Calculated properties

| formula | case | method | remark | energy of the molecular precursor state relative to the gas-phase molecule plus the empty glass [eV] |
|---|---|---|---|---|
| As2Se3 in the amorphous state | reaction Se-Se + HF → Se-F + H-Se of one molecule with one Se-Se bond, at one 2.35 Å bond picked for a low transition state, with the attacked Se bonded to 1 Se and 1 As, and the leaving Se to 1 Se and 1 As at an angle of 92° to the bond | r²SCAN on r²SCAN+rVV10 geometries | not checked against measurements; a learned potential made the glass | -0.30 |
| Si22C22O33H66 supercell representing low-k OSG (SiCOH) with one terminal methyl per Si | reaction Si-CH3 + CH3OH → Si-OCH3 + CH4 of one molecule with one Si-CH3 bond, at one 1.85 Å bond picked for a low transition state, with the attacked Si bonded to 2 O and 2 C, and the leaving C to 3 H and 1 Si at angles of 111°, 111° and 112° to the bond | rev-vdW-DF2 on r²SCAN+rVV10 geometries | not checked against measurements; the glass is a bond-switching model | -0.26 |
| amorphous SiOC (9 at.% C, no H, modeled as Si42C10O64) | reaction Si-C + HCl → Si-Cl + H-C of one molecule with one Si-C bond, at one 1.88 Å bond picked for a low product, with the attacked Si bonded to 3 O and 1 C, and the leaving C to 4 Si at angles of 108°, 110° and 128° to the bond | PBE0-D3(BJ) on r²SCAN+rVV10 geometries | not checked against measurements; the glass is a bond-switching model | -0.44 |
| amorphous GeSe | reaction Ge-Se + HCl → Ge-Cl + H-Se of one molecule with one Ge-Se bond, at one 2.55 Å bond picked for a low transition state, with the attacked Ge bonded to 2 Se, and the leaving Se to 2 Ge at an angle of 107° to the bond | rev-vdW-DF2 on r²SCAN+rVV10 geometries | not checked against measurements; a learned potential made the glass | 0.03 |